PBEsol predicts that AuAg₃C₄N₄S₄ (P1, #1) has a formation energy per atom of 0.27 eV atom⁻¹.
HSE06 gives InAl₁₁Sb₁₂ (Cm, #8) a formation energy per atom of 0.02 eV atom⁻¹.
WC predicts that MgCaN₁₂ (F222, #22) has a formation energy per atom of -0.17 eV atom⁻¹.
optB88-vdW predicts that ordered Ba₀.₇₅Sr₀.₂₅Ir (Pm, #6) (remark: doubtful: it includes the strain energy of another functional's geometry) has a formation energy per atom of -0.27 eV atom⁻¹.
vdW-DF-C09 predicts that InPt₂Ti₂ (P4/mbm, #127) (remark: doubtful: it includes the strain energy of another functional's geometry) has a formation energy per atom of -0.78 eV atom⁻¹.
PBEsol gives Ca4MnCoTa2O12 (P-1) (remark: doubtful) a formation energy per atom of -2.71 eV atom⁻¹.
mBEEF gives Ti2NbSi2 (P4/mbm) a formation energy per atom of -0.72 eV atom⁻¹.
PBEsol gives HfScAl3 (C2) a formation energy per atom of -0.41 eV atom⁻¹.
MACE-MPA-0 (machine-learned potential) gives NiCo₄Rh₂Ir (I4/mmm, #139) a formation energy per atom of 0.05 eV atom⁻¹.
PBEsol gives GaIn₄As₄Sb (Imm2, #44) a formation energy per atom of -0.16 eV atom⁻¹.
PBEsol+D3 gives BaN3Br (P21/m) (remark: doubtful: it includes the strain energy of another functional's geometry) a formation energy per atom of -1.11 eV atom⁻¹.
HSE06 gives NaOsO3 (Pnma) (remark: doubtful: it includes the strain energy of another functional's geometry) a formation energy per atom of -1.10 eV atom⁻¹.
r2SCAN gives MoLa₂O₆ (I4₁/acd, #142) a formation energy per atom of -3.18 eV atom⁻¹.
PBEsol gives Ni2Cu4SnSb7 (Pm) a formation energy per atom of -0.02 eV atom⁻¹.
MACE-MPA-0 (machine-learned potential) predicts that Al₆Ag₂NiCo₃ (I4mm, #107) has a formation energy per atom of -0.42 eV atom⁻¹.
vdW-DF-cx predicts that Ag7InSn2 (C2/m) (remark: doubtful: it includes the strain energy of another functional's geometry) has a formation energy per atom of -0.02 eV atom⁻¹.
WC gives BaRuCoO5 (C2/c) (remark: doubtful: it includes the strain energy of another functional's geometry) a formation energy per atom of -1.58 eV atom⁻¹.
HSE06 gives W₅V₄ (C2/m, #12) (remark: doubtful: it includes the strain energy of another functional's geometry) a formation energy per atom of -0.10 eV atom⁻¹.
MACE-MPA-0 (machine-learned potential) predicts that TaTi₂C₂N (P3̄m1, #164) has a formation energy per atom of -1.12 eV atom⁻¹.
r2SCAN+D4 predicts that Ga₃PAs₂ (Pm, #6) has a formation energy per atom of -0.47 eV atom⁻¹.
SevenNet-0 (machine-learned potential) gives HfZrTiNi4P4 (Pm) a formation energy per atom of -1.00 eV atom⁻¹.
r2SCAN predicts that V3Mo2Sn (Cmmm) has a formation energy per atom of -0.08 eV atom⁻¹.
Experiment gives SnS2 (P-3m1) a formation enthalpy of -167 kJ/mol (298 K). vdW-DF-cx gives tin disulfide (SnS₂) (Fd3̄m, #227) (remark: doubtful: it includes the strain energy of another functional's geometry) a formation energy per atom of -0.54 eV atom⁻¹.
HSE06 gives AgYSrSSe₂ (Cmcm, #63) a formation energy per atom of -1.75 eV atom⁻¹.
PBEsol gives W₂C₃ (Imm2, #44) a formation energy per atom of 0.71 eV atom⁻¹.
r2SCAN-L gives ordered AlTe₀.₇₅S₀.₂₅ (Pm3̄m, #221) a formation energy per atom of -0.23 eV atom⁻¹.
HSE06 gives Co₂YP₂ (P4/nmm, #129) (remark: doubtful: it includes the strain energy of another functional's geometry) a formation energy per atom of -0.94 eV atom⁻¹.
PBEsol gives ordered CoGa₀.₇₅Al₀.₂₅ (P4/mmm, #123) a formation energy per atom of -0.41 eV atom⁻¹.
rVV10 gives ReMoS₂Te₂ (Cm, #8) a formation energy per atom of -0.35 eV atom⁻¹.
HSE06 gives HgCdSSe (P3m1, #156) a formation energy per atom of -0.52 eV atom⁻¹.
TM gives InPtSr (Pnma, #62) (remark: doubtful: it includes the strain energy of another functional's geometry) a formation energy per atom of -0.69 eV atom⁻¹.
r2SCAN gives LiCuAl2Se4 (I-42m) a formation energy per atom of -0.99 eV atom⁻¹.